[r²SCAN+U] Fe2O(AsO4) [P2/c]: V/N = 12 A^3/atom